DFT results

When HfCuSiAs(100) surface in #129 (t_film = 3.6 Å) is calculated with HSE (remark: doubtful: it includes the strain energy of another functional's geometry), the surface energy per unit area is 1.52 J/m2.
We ran N12 on Co2Pt(001) surface in #141 (t_film = 5.5 Å) (remark: doubtful: it includes the strain energy of another functional's geometry) and found that its surface energy per unit area is 2.20 J/m2.